DFT results

At the HSE06 level, the As_{N}-As_{N} associate in wurtzite GaN in No. 186 (charge +1, spin 1/2, about Cs symmetry, nucleus: Ga with 3 N at 1.92 Å and 1 As at 2.34 Å, 2.34 Å from the atom with the most spin, mean of 2 alike) (remark: the isotropic part lacks core polarization) shows a principal value of A(⁶⁹Ga) closest to zero of 81.0 MHz, an intermediate-magnitude principal value of the ⁶⁹Ga hyperfine tensor of 82.1 MHz and a gallium-69 hyperfine parameter along the principal axis of strongest coupling of 161 MHz.

According to HSE06, the P_{Ga} defect in 3C-GaP (charge +1, spin 1/2, about C3v symmetry, nucleus: Ga with 4 P at 2.36 to 2.37 Å, 9.86 Å from the atom with the most spin, mean of 3 alike) (remark: the isotropic part lacks core polarization) has a principal value of A(⁶⁹Ga) closest to zero of 15.2 MHz, an intermediate-magnitude principal value of the ⁶⁹Ga hyperfine tensor of 15.3 MHz and a gallium-69 hyperfine parameter along the principal axis of strongest coupling of 17.4 MHz.